Simulation summary

When rhombohedral NaScSeTe (R3m) is calculated with mBEEF, the formation energy from the elements is -1.54 eV/atom.
When orthorhombic La2RuPtSi6 (Amm2) is calculated with SOGGA, the formation energy from the elements is -0.91 eV/atom.
When tetragonal Rb2NbF4 (I4/mmm) is calculated with DFT (r2SCAN), the formation energy from the elements is -2.47 eV/atom.
When tetragonal Ti4MoAl3 (P4/mmm) is calculated with hybrid DFT (HSE06) (remark: doubtful: it includes the strain energy of another functional's geometry), the formation energy from the elements is -0.36 eV/atom.
We ran MACE-MPA-0 (machine-learned potential) on GaSc2AlN4 (Cm) and found that its formation energy from the elements is -1.23 eV/atom.
We ran DFT (PBEsol) on cubic K2CaMgF6 (Fm-3m) and found that its formation energy from the elements is -3.37 eV/atom.
We ran DFT (r2SCAN) on orthorhombic NaAuO2 (Cmcm) and found that its formation energy from the elements is -0.85 eV/atom.
We ran DFT (PBEsol) on PdNiGeSi (Pmn21) and found that its formation energy from the elements is -0.48 eV/atom.
We ran r²SCAN-L on HfAuAl (P63/mmc) and found that its formation energy from the elements is -0.47 eV/atom.
We ran r²SCAN+SOC on orthorhombic Sc6Zn2HgAl3 (Cmmm) and found that its formation energy from the elements is -0.49 eV/atom.
We ran DFT (PBEsol) on rhombohedral In4NSb3 (R3m) and found that its formation energy from the elements is 0.21 eV/atom.
We ran hybrid DFT (HSE06) on tetragonal Cu2PtIn (I4/mmm) (remark: doubtful: it includes the strain energy of another functional's geometry) and found that its formation energy from the elements is -0.30 eV/atom.